With DFT (r2SCAN), we obtain for Y3GaO [Pm-3m] an occupation n_4d per Y atom of 2.0, an occupied Y 4d band centre relative to EF of -2.38 eV, an occupation n_4s per Ga atom of 1.2, an occupied Ga 4s band centre relative to EF of -6.64 eV, an occupation n_4p per Ga atom of 2.5 and an occupied Ga 4p band centre relative to EF of -2.18 eV.

With DFT (r2SCAN), we obtain for La4SnSb [C2/c] an occupation n_5p per Sn atom of 2.7, an occupied Sn 5p band centre relative to EF of -2.02 eV, an occupation n_5s per Sb atom of 1.5, an occupied Sb 5s band centre relative to EF of -9.33 eV, an occupation n_5p per Sb atom of 3.6 and an occupied Sb 5p band centre relative to EF of -2.69 eV.